First-principles data

ordered Hf0.5Ti0.5O2 (I-4m2, #119), pressurized to 5 GPa; PBE+U; calculated band gap Eg 2.63 eV [lab value: Hf0.5Ti0.5O2 (orthorhombic, Pbcn): optical gap 3.42 eV (film, annealed, indirect allowed transition, XPS Hf:Ti 0.38:0.62, optical absorption)]
Ga5InN6 (Cm, #8), +0.5% equibiaxial strain in (001); GFN1-xTB (tight binding); mean atomic volume 13.7 Å³ per atom
Sc6VTe2 (P-62m); PBE (remark: doubtful: it includes the strain energy of another functional's geometry); E_form -0.53 eV per atom
ZnCdMgSe3 (P3m1, #156); SevenNet-l3i5 (machine-learned potential); mean atomic volume 26.8 Å³ per atom
ordered MoSe0.5Te1.5, two-dimensional (2D) nanosheet, uniaxial strain εxx = -1%, x ∥ shortest lattice vector; PBE (remark: doubtful); ionization energy 5.09 eV
FePt2Ni (Pmmm), -1.2% uniaxial strain along [001]; PBEsol; D(E) averaged from about 0.2 eV below to about 0.2 eV above EF 1.088 states/eV per atom; mean magnitude of the group velocity on the Fermi surface 3.126 10⁵ m/s; spin polarization ratio near the Fermi energy -27.33 %; largest on-site spin moment 2.916 μB; energy relative to the unstrained structure 1.915 meV atom⁻¹; uniaxial stress (tension positive) -3.874 GPa
HgSO4 (F-43m); MACE-MPA-0+D3(BJ) (machine-learned potential) (remark: doubtful: the cell is unstable against strain in DFT); elastic stiffness constant C11 40.07 GPa; elastic stiffness constant C12 42.57 GPa; elastic stiffness constant C44 -36.40 GPa
Al5WTi2 (Pmm2, #25); PBE; calculated band gap Eg 0.00 eV
In2Sn3O6 (I4/mmm, #139); PBEsol; E_form -1.08 eV per atom
ordered Ba0.5Sr0.5RuO3 (Fm-3m, #225); PBE; mean atomic volume 12.9 Å³ per atom
La2Si2O7 (P21/m); HSE06; calculated band gap Eg 6.69 eV
Sc2InN3 (Immm); LDA; mean atomic volume 11.3 Å³ per atom
Fe3CoB4 (Pm), -2.25% biaxial strain in the (001) plane, other dimensions held; PBE; net magnetic moment μ 0.43 μB/atom
TaScO4 (I41md, #109); SevenNet-0 (machine-learned potential); mean atomic volume 12.2 Å³ per atom
ZrTiO4 (I41/a); PBEsol; mean atomic volume 10.6 Å³ per atom
Ge (Ia-3, #206); rev-vdW-DF2; D(E) averaged from about 0.2 eV below to about 0.2 eV above EF 0.214 states/eV per atom; total energy with respect to the diamond structure 98.73 meV atom⁻¹